{"compound": "InAs", "space_group": "P6₃mc, no. 186", "system": "extrinsic stacking fault (ESF) on (0001), repeated every 53 Å", "method": "TASK on r2SCAN geometries", "remark": "not checked against measurements; a shift away from the gap comes only from the repetition", "calculated BGN [eV]": 0.017, "valence band edge shift with respect to the perfect crystal [eV]": -0.005, "E_CBM − E_CBM(perfect crystal) [eV]": -0.022}
{"compound": "Si", "space_group": "P6₃/mmc, no. 194", "system": "embedded four-layer slab with cubic stacking on (0001), both faces together, repeated every 57 Å", "method": "r²SCAN", "remark": "not checked against measurements; a shift away from the gap comes only from the repetition", "calculated BGN [eV]": -0.025, "valence band edge shift with respect to the perfect crystal [eV]": -0.022, "E_CBM − E_CBM(perfect crystal) [eV]": 0.003}
{"compound": "InP", "space_group": "F-43m, no. 216", "system": "APB on (110), after sliding sideways from the ideal structure, repeated every 29 Å", "method": "r²SCAN", "remark": "not checked against measurements", "calculated BGN [eV]": 0.399, "valence band edge shift with respect to the perfect crystal [eV]": 0.389, "E_CBM − E_CBM(perfect crystal) [eV]": -0.010}
{"compound": "C", "space_group": "Fd-3m", "system": "coherent twin boundary on (111), under 2% compressive biaxial strain in the plane, repeated every 35 Å", "method": "TASK on r2SCAN geometries", "remark": "not checked against measurements; a shift away from the gap comes only from the repetition", "calculated BGN [eV]": -0.041, "valence band edge shift with respect to the perfect crystal [eV]": 0.020, "E_CBM − E_CBM(perfect crystal) [eV]": 0.061}